Calculated properties

lanthanum gold telluride (La4AuTe3) (space group Cmmm, #65) by r2SCAN+rVV10 => average QTAIM charge of La 1.54 e, average QTAIM charge of Au -1.91 e, average QTAIM charge of Te -1.41 e
Ca-Pt-Zn compound CaPt2Zn3 (space group Cmcm, #63) by r2SCAN meta-GGA => average QTAIM charge of Ca 1.44 e, average QTAIM charge of Pt -1.12 e, average QTAIM charge of Zn 0.27 e